Q: What does DD-RSH-CAM give for a vanadium dopant on a Cd site in ordered Mg$_{0.75}$Cd$_{0.25}$Te in P$\bar{4}$3m (an ordered alloy)?
A: The d$_{min}$(V–Te), q = +1 is 2.70 angstrom, the V displacement from the ideal lattice site, charge state +1 is 0.01 angstrom, the d$_{min}$(V–Te), q = 0 is 2.81 angstrom and the V displacement from the ideal lattice site, charge state 0 is 0.14 angstrom.